* zinc-blende GaP [F-43m], Cd on Ga's site next to Mg on Ga's site, charge -1, spin 1/2, about Cs symmetry, nucleus: P with 4 Ga at 2.36 to 2.37 Å, 7.72 Å from the atom with the most spin: PBEsol on HSE06 geometries (remark: the isotropic part lacks core polarization; in a test radical the isotropic part was over 25% off the all-electron value) isotropic hfcc a(³¹P) 14.7 MHz, ³¹P anisotropic hyperfine coupling constant b (A∥ = a + 2b) 12.6 MHz
* zinc-blende InP, vacant P site next to the H interstitial, charge +1, spin 1/2, about Cs symmetry, nucleus: P with 4 In at 2.56 Å, 6.54 Å from the atom with the most spin: DFT-HSE06 (remark: this charge is never the stable one; the isotropic part lacks core polarization) isotropic hfcc a(³¹P) 28.7 MHz, ³¹P anisotropic hyperfine coupling constant b (A∥ = a + 2b) 4.11 MHz